DFT results

compound	space group	method	reflectivity (450 nm) [%]	reflectivity (550 nm) [%]	reflectivity (633 nm) [%]	reflectivity (650 nm) [%]
orthorhombic Au<sub>3</sub>PtSr<sub>2</sub>	Pmm2, orthorhombic	DFT (r2SCAN)	39	38	39	39
rhombohedral AgPt<sub>3</sub>Y<sub>4</sub>	R-3m, rhombohedral	DFT (r2SCAN)	32	40	50	53
orthorhombic NiTa<sub>2</sub>TeSe<sub>4</sub>	Cmcm, orthorhombic	r2SCAN+rVV10	34	38	37	38
monoclinic IrSc<sub>2</sub>Ge<sub>3</sub>	Cm, monoclinic	DFT (r2SCAN)	54	54	56	56
tetragonal Ga<sub>5</sub>CoLu	P4/mmm, tetragonal	DFT (r2SCAN)	63	52	51	51
V2FePd	P4/mmm	DFT (r2SCAN)	62	60	63	64
hexagonal SnFe<sub>3</sub>Zr<sub>2</sub>	P6<sub>3</sub>/mmc, hexagonal	DFT (r2SCAN)	51	53	58	59
tetragonal SnPdSrGe<sub>2</sub>	I4mm, tetragonal	DFT (r2SCAN)	50	50	52	54
tetragonal Mn<sub>6</sub>GeSi	P4/mmm, tetragonal	DFT (r2SCAN)	52	57	56	56
tetragonal Cu<sub>4</sub>La<sub>3</sub>P<sub>4</sub>O<sub>2</sub>	I4/mmm, tetragonal	DFT (r2SCAN)	46	42	34	33
tetragonal Zn<sub>3</sub>Ag<sub>4</sub>Mg<sub>4</sub>	I4/mmm, tetragonal	DFT (r2SCAN)	73	76	73	73
monoclinic AuPd<sub>4</sub>Sb	C2/m, monoclinic	DFT (r2SCAN)	53	59	64	64